Calculated properties

[PET-OMat-S (machine-learned potential)] Nb3Ir3Ge2Si (P-62m, No. 189): ΔHf = -0.57 eV/atom
[HSE06 hybrid DFT] GePb5C5Sn (Pmm2, No. 25) (remark: doubtful: it includes the strain energy of another functional's geometry): ΔHf = 1.27 eV/atom
[DFT (PBEsol)] Ti3Sb (Cmcm, No. 63): ΔHf = -0.41 eV/atom
[r2SCAN meta-GGA] Hf4MgN2Se (P-6m2, No. 187): ΔHf = -1.24 eV/atom
[r2SCAN meta-GGA] Ti4Cu3 (I4/mmm): ΔHf = -0.12 eV/atom
[r2SCAN meta-GGA] CaLaPd2Pb2 (P-3m1): ΔHf = -0.73 eV/atom
[DFT (PBEsol)] Ru12Al2Ga (I4/m, No. 87): ΔHf = -0.04 eV/atom
[MS-B86bl] MnCo2Ga3 (P4/mmm, No. 123) (remark: doubtful: it includes the strain energy of another functional's geometry): ΔHf = -0.28 eV/atom
[r2SCAN meta-GGA] Sr4Zr4O11 (Amm2, No. 38): ΔHf = -3.45 eV/atom
[r2SCAN meta-GGA] U2Ru3Al (P63/mmc, No. 194): ΔHf = -0.39 eV/atom
[WC] ScCoC2 (Amm2) (remark: doubtful: it includes the strain energy of another functional's geometry): ΔHf = -0.41 eV/atom
[PET-MAD-S 1.6 (machine-learned potential)] YZrGe (I4/mmm, No. 139): ΔHf = -0.82 eV/atom
[OFR2] Na2SnBrI3 (I4mm, No. 107) (remark: doubtful: it includes the strain energy of another functional's geometry): ΔHf = -1.03 eV/atom
[PET-OMAD-S (machine-learned potential)] CaScAgTe3 (Cmcm): ΔHf = -1.05 eV/atom
[DFT (PBEsol)] In2Ga3Al3As8 (P3m1), P3m1 order with 0% unlike pairs: ΔHf = -0.30 eV/atom
[DFT (PBEsol)] MnFeCo3Ni2Pd (C2/c): ΔHf = 0.04 eV/atom
[DFT (PBEsol)] ZrCo2P2 (P-3m1, No. 164): ΔHf = -1.03 eV/atom
[rSCAN] Cs2TlRhCl6 (Fm-3m): ΔHf = -1.52 eV/atom
[r2SCAN meta-GGA] Pt6Pd5Si (Cmmm): ΔHf = -0.16 eV/atom
[PET-OMat-S (machine-learned potential)] Ta8Nb2Pd (C2/m, No. 12): ΔHf = -0.07 eV/atom
[HSE06 hybrid DFT] V3In (P63/mmc, No. 194): ΔHf = 0.07 eV/atom
[DFT (PBEsol)] Cu2In (I4/mmm): ΔHf = 0.03 eV/atom [measured: Cu2In (η, P63/mmc): formation enthalpy = -24 kJ/mol]
[r2SCAN meta-GGA] SrLi2SiTe4 (I222): ΔHf = -1.01 eV/atom
[MACE-MPA-0 (machine-learned potential)] Sc4Pd3Zn (P4/mmm, No. 123): ΔHf = -0.78 eV/atom
[MACE-MPA-0 (machine-learned potential)] La3Mg5ScGa6 (F222): ΔHf = -0.47 eV/atom
[HSE06 hybrid DFT] Hf4Pd5In (P4/mmm, No. 123): ΔHf = -0.73 eV/atom
[r2SCAN meta-GGA] Nb5Mo3 (P4/mmm, No. 123): ΔHf = -0.12 eV/atom
[HSE06 hybrid DFT] K5CuAs2 (R-3m, No. 166): ΔHf = -0.40 eV/atom
[SevenNet-0 (machine-learned potential)] Pt2CuAl (Pmmm, No. 47): ΔHf = -0.69 eV/atom
[MACE-MPA-0 (machine-learned potential)] TiFeBC (P4/nmm, No. 129) (remark: not the ground state): ΔHf = -0.45 eV/atom
[r2SCAN meta-GGA] CoRuFe16 (C2/m, No. 12) (remark: doubtful: it includes the strain energy of another functional's geometry): ΔHf = 0.71 eV/atom
[DFT (PBEsol)] CsSnI2Br (Pmmm, No. 47), started as P21/m: ΔHf = -1.18 eV/atom